Computed values

crystal, space group, case, functional, remark, energy of substitution [eV]
cubic MgZr3N, Pm-3m, "Bi_Zr, 1 in 24", vdW-DF2, doubtful: it includes the strain energy of another functional's geometry, 3.27
tetragonal ZrS, P4/nmm, "Bi_Zr, 1 in 16", optB86b-vdW, doubtful: it includes the strain energy of another functional's geometry, 3.53
tetragonal HfNb2CN2, I4mm, "F_C, 1 in 5", PBEsol, doubtful, -1.21
titanite-type CaGe2O5, C2/c, "Zn_Ca, 1 in 4", r2SCAN, -, 4.67
hexagonal Ti4AuZnC2, P-6m2, "Al_Zn, 1 in 4", r2SCAN, -, -0.62
monoclinic Y2GeO5, C2/c, "Si_O (site 5 of 5), 1 in 20", r2SCAN, -, 7.82
Y2V2O7, Fd-3m, "Ta substituting for V, 1 in 8", HSE06, doubtful: it includes the strain energy of another functional's geometry, -1.55
D022 NbPd3, -, "Re_Pd (site 1 of 2), 1 in 27", HSE06, -, 1.54
L10 MnAl, -, "Zr_Al, 1 in 16", r2SCAN, -, 0.94
MnAl5, P21/m, "Sn substituting for Al (site 4 of 4), 1 in 30", LDA, doubtful: it includes the strain energy of another functional's geometry, 0.42
cubic Ni3AuC, Pm-3m, "B_C, 1 in 7", r2SCAN, -, -0.27
tetragonal MgHgSi2P4, I-4, "Ag_Mg, 1 in 8", PET-OMat-S (machine-learned potential), -, 1.52
trigonal Sc3PdAl3Si2, P31m, "Sn_Si, 1 in 6", AM05, doubtful: it includes the strain energy of another functional's geometry, 0.91
SnGe3, P-6m2, "Ga substituting for Ge (site 4 of 6), 1 in 36", SevenNet-0 (machine-learned potential), -, 0.04
monoclinic In3SbS6, P2_1/m, "Hf_Sb, 1 in 4", PBEsol, -, -2.83
BaTiO3, C2221, "Sc substituting for Ti (site 2 of 2), 1 in 6", HSE06, doubtful: it includes the strain energy of another functional's geometry, 1.81